Formula  Space group  Case  Functional  Result
CaGaPt$_{2}$Si  P4/nmm  (100) slab, 4.1 Å film  PBEsol  work function 3.72 eV
K$_{2}$PdS$_{2}$  Cmc2$_{1}$  (010) slab, 5.7 Å film  r2SCAN  specific surface energy 0.39 J/m2